DFT results

- MgO2V (space group R-3m), temperature: 300 K: r2SCAN+U phononic part of the thermal conductivity for heat flow along the crystallographic a axis 30 W m-1 K-1, lattice thermal conductivity along the b axis 30 W m-1 K-1, lattice part of the thermal conductivity along c 33 W m-1 K-1